r2SCAN meta-GGA run on Ta at the Σ5 (310)[001] symmetric tilt grain boundary in fcc Cu, 1.24 solute atoms per nm² (remark: this method missed its lab check) finished: segregation energy at the most stable site, relative to the most stable site in bulk Cu (negative = bound) = -1.10 eV